Calculated properties

At the PBEsol ΔSCF on r2SCAN+rVV10 geometries level, a surface Al atom (bonded to 4 O, and to O of the adsorbate; 1.8 Å below the adsorbate-free surface's top heavy atom) beside intact adsorbed BuPO3H2 on amorphous Al₂O₃ with 7.2 OH groups/nm² (adsorbed at an areal density of 0.45/nm²) (remark: its lab check passed, but had no case like this; one small patch, and a learned potential made the glass; the surface is metastable, as it has a lower form; its calibration, in a metal, may not carry over) shows a binding energy Eb of the aluminum 2p3/2 level with respect to the vacuum level of the surface without adsorbates (calibrated to one measured line) of 79.56 eV.
According to RPBE//r2SCAN+rVV10, the removal of one surface atom as Mo(g) on Br-covered Mo(100) at a coverage of 1.3 Br atoms/nm², starting from the clean surface (cell area 0.79 nm²) (remark: not checked against measurements; a rebuilt layer, which a real surface needn't reach; an upper bound; r2SCAN+rVV10's magnetism here may be an artefact) has a removal energy at the easiest site found, with any ligands taken from the surface of 5.97 eV.
According to rev-vdW-DF2, cyclo[C(CH₂CH₃)(SiI₃)CHCHCHCH]* → (EtCp)* + SiI₃* on the Ni/Si-terminated NiSi(010) surface (axes b < a < c) (remark: not checked against measurements; an adsorbate has partly split) has a surface reaction energy ΔE, each adsorbate in its own cell of -1.73 eV.
At the DFT-r2SCAN level, a Ga atom (bonded to 5 O at 1.86 to 2.03 Å) in a-In–Ga–Zn–O with cation ratio In:Ga:Zn = 1:2:1 (quenched, defect-free, sample ID 7) (remark: such values missed their lab check; a learned potential made the glass) shows a ⁷¹Ga quadrupolar coupling constant C_Q of -15.0 MHz and an EFG asymmetry parameter η of 0.13.
At the transition-state theory on rev-vdW-DF2//r2SCAN+rVV10 level, the reaction O-AlMe2* + tBuOH → O-AlMe(OtBu)* + CH4 (co-reactant's ligand exchange; following O-H* + AlMe3 → O-AlMe2* + CH4; the grafted Al is bonded to one O and one OH of the surface) on OH-terminated α-cristobalite SiO₂(101) with 4.9 OH nm⁻² as single silanols (simulation cell of area 1.63 nm²) (remark: r2SCAN+rVV10 missed its lab check on barriers) shows a log10 surface reaction rate constant (s⁻¹, from the adsorbed state, 100 °C) of 3.9, a log10 surface reaction rate constant (s⁻¹, from the adsorbed state, 200 °C) of 5.8, a log10 surface reaction rate constant (s⁻¹, from the adsorbed state, 300 °C) of 7.0 and a log10 surface reaction rate constant (s⁻¹, from the adsorbed state, 400 °C) of 7.8.
According to LAK on r2SCAN geometries, an H atom (neighbours In at 1.83 Å (which has 5 O), In at 1.90 Å (5 O); nearest O at 2.40 and 2.44 Å) at interstitial H (charge -1; as H on metal; nearest metals In at 1.8 Å, In at 1.9 Å, Zn at 3.0 Å, In at 3.2 Å and Ga at 3.2 Å) in amorphous In-Ga-Zn oxide (In:Ga:Zn = 3:2:1) (remark: such values missed their lab check, which had only other elements; a learned potential made the glass; usually not the lowest form at this charge; includes a lasting rearrangement of the glass) has a quadrupolar coupling C_Q(²H) of 0.085 MHz and an EFG asymmetry parameter η of 0.02.
According to DFT-r2SCAN, an O atom (bonded to 2 Ga and 2 Zn; 3.74 Å from the defect) at interstitial H (charge -1; as H on metal; nearest metals Zn at 1.7 Å, Ga at 1.7 Å, Zn at 2.8 Å, Ga at 3.1 Å and Ga at 3.1 Å) in amorphous Ga-Zn oxide (Ga:Zn = 5:1) (remark: such values missed their lab check; a learned potential made the glass; usually not the lowest form at this charge) has a ¹⁷O quadrupole coupling constant (C_Q) of -3.07 MHz and an EFG asymmetry parameter η of 0.72.
According to ωB97X-D3(BJ), gaseous V((CH3)3CNH)Cl3 has an electric dipole moment of 4.58 D.
According to PBEsol on HSE06 geometries, Si on Hf's site next to Ta on Hf's site in HfO2 (space group Pca21) (charge -2, spin 1/2, about C1 symmetry, nucleus: Ta with 7 O at 1.99 to 2.34 Å, part of the defect and with the most spin) (remark: transition-metal guests' couplings missed their lab check; much of the isotropic part may be the PAW potential's error; the PAW potential made test molecules' isotropic parts too large; the electron may be partly the host's own; the orbital term is left out, and may be large; the isotropic part lacks core polarization) has an A_iso(¹⁸¹Ta) of -277 MHz.
According to PBEsol on HSE06 geometries, N on the As site adjacent to the H interstitial in gallium arsenide (charge 0, spin 1/2, about C3v symmetry, nucleus: N with 1 H at 1.04 Å and 3 Ga at 2.05 Å, part of the defect, 3.23 Å from the atom with the most spin) has a ¹⁴N isotropic hyperfine coupling constant of 51.1 MHz, a nitrogen-14 anisotropic hyperfine parameter (A∥ − a)/2 of 2.78 MHz, a ¹⁴N NQCC of -0.09 MHz and a Voronoi spin population of the atom of 0.059 electrons.
According to DFT-r2SCAN, substitutional V on the W site in amorphous W₃₆Si₁₄N₅₀ (mean across local environments, one per site) (remark: not checked against measurements; a learned potential made the glass; some hops differ from the host atom's; sites were chosen for an easy hop of the host's atom) has a binding energy to a neighboring W vacancy (positive = attractive) of -0.05 eV.
At the RPBE on rescaled rev-vdW-DF2 geometries level, interstitial P in the Ti(0001) subsurface (1.9 P atoms/nm², lowest-energy site 2.15–4.3 Å below the surface) (remark: the same calculation in rev-vdW-DF2 missed its lab check on pure metals; magnetic, but relaxed without spin; a whole plane shifted sideways, so it may depend on the slab's size) shows a formation energy of absorbed P from gas-phase PH₃ with 3/2 H₂(g) as by-product (negative means exothermic) of -1.17 eV and an energy relative to adsorbed P of 0.76 eV.
At the rev-vdW-DF2//r2SCAN+rVV10 level, the reaction Ba* + 2 F* + 2 C2H6(g) → Ba vacancy + Ba(C2H5)2(g) + 2 HF(g) at a top Ba atom (originally bonded to 7 F) on (111) surface of BaF₂ (cell area 1.48 nm²) (remark: r2SCAN+rVV10 missed its lab check on which materials etch) shows an overall reaction energy, normalised to the number of atoms removed of 11.22 eV.
According to ωB97X-D3(BJ), the transition state of the gas-phase abstraction Ti(N(CH3)2)2Cl2 + O → Ti(CH3NCH2)(N(CH3)2)Cl2 + OH (triplet channel) has a breaking C–H bond length of 1.41 Å, a Mayer bond order of the scissile carbon–hydrogen bond of 0.50, an O-H distance (forming bond) of 1.26 Å and an O–H Mayer bond order (forming bond) of 0.39.
At the DD-PBE0 on HSE06 geometries level, As on the Si site adjacent to Mg on the Si site in 4H-silicon carbide (space group P6₃mc) (4H polytype, charge 0, spin 1/2, on the quasi-cubic site of Si and the quasi-cubic site of Si, about C1 symmetry, nucleus: Si with 4 C at 1.87 to 1.89 Å, 1.87 Å from the atom with the most spin) (remark: the isotropic part lacks core polarization) shows an isotropic hyperfine constant a(²⁹Si) of 25.1 MHz and an axial component b of the ²⁹Si hyperfine tensor (A∥ = a + 2b) of 0.35 MHz.
At the HSE06 on r2SCAN geometries level, Si_P at the P core of the perfect 60° dislocation in gallium phosphide (space group F4̄3m) (Burgers vector 1/2⟨110⟩, line along ⟨110⟩, glide plane (111), core structure: glide set, with a 5/7 ring and a single period, one defect per 15.4 Å of line) (remark: not checked against measurements) shows a most stable charge state at the dislocation core with the Fermi level at mid-gap of 1 e, a lowest-formation-energy charge state in the bulk crystal, EF at midgap of -1 e and a bulk defect level (0/-1) above Ev of 0.14 eV.